Computed values

[HSE06 with spin–orbit coupling] MgMo2O7 (P21), electrons (remark: The electrons are so heavy that they may hop rather than move in bands, which the calculation assumes): S (300 K, doping 1e+18 cm⁻³) = -702 uV/K, S (300 K, doping 1e+19 cm⁻³) = -504 uV/K, S (300 K, doping 1e+20 cm⁻³) = -307 uV/K, S (300 K, doping 1e+21 cm⁻³) = -119 uV/K